Q: What does transition-state theory on HSE06-D3(BJ)//r2SCAN+rVV10 give for the reaction Ru(dmbd)(CO)3 → Ru(dmbd)(CO)2* + CO (Ru(dmbd)(CO)3 = tricarbonyl(2,3-dimethylbutadiene)ruthenium) on amorphous Al2O3 with 7.2 F per nm² (1.11 nm² cell, gas at 10 Pa) (remark: not checked against measurements; one patch of a glass that a learned potential made; the slab has a lower form)?
A: The E_a for desorption of the gaseous product (Arrhenius, 250 °C) is 0.10 eV and the common logarithm of k_des in s⁻¹ for the volatile product at 250 °C is 12.9.

Task: estimate the transition-state theory on rev-vdW-DF2//r2SCAN+rVV10 result for the reaction O-H* + HfCl4 → O-HfCl3* + HCl at a full inhibitor layer of CF3C2H4SH (bound by CF3C2H4SH + OH* → C3H4SF3* + H2O; 3.3 per nm²) on a-HfO2 (6.7 OH/nm²) (1.19 nm² periodic slab, gas held at 10 Pa) (remark: not checked against measurements; one patch of a glass that a learned potential made; the separated products may be too high; with estimated vibrations).
Answer: E_a for desorption of the gaseous product (Arrhenius, 250 °C) 0.27 eV and common logarithm of k_des in s⁻¹ for the volatile product at 250 °C 11.7

Q: What does transition-state theory on optB88-vdW//r2SCAN+rVV10 give for the reaction Ru(dmpd)* + H2 → RuH* + Hdmpd on β-Si3N4(0001) with 6.0 OH and 6.0 NH per nm², carrying the product of O-H* + Ru(dmpd)2 → O-Ru(dmpd)* + Hdmpd (1.50 nm² periodic slab, gas held at 10 Pa) (remark: not checked against measurements; the precursor's own reaction is doubtful; the slab has a lower form)?
A: The E_a for desorption of the gaseous product (Arrhenius, 250 °C) is 2.93 eV and the common logarithm of k_des in s⁻¹ for the volatile product at 250 °C is -7.4.

Task: estimate the transition-state theory on optB88-vdW//r2SCAN+rVV10 result for the reaction O-H* + Ru(EtCp)2 → O-Ru(EtCp)* + EtCpH (Ru(EtCp)2 = bis(ethylcyclopentadienyl)ruthenium) at a full inhibitor layer of (dimethylamino)dimethyl(3,3,3-trifluoropropyl)silane (bound by SiMe2(C2H4CF3)(NMe2) + H* → SiC5H10F3* + C2H7N; 2.1 per nm²), less one molecule per cell, on amorphous SiO2 with 4.1 OH per nm² (1.45 nm² cell, gas at 10 Pa) (remark: not checked against measurements; one patch of a glass that a learned potential made; the slab has a lower form; with estimated vibrations).
Answer: E_a for desorption of the gaseous product (Arrhenius, 250 °C) 1.40 eV and common logarithm of k_des in s⁻¹ for the volatile product at 250 °C 7.0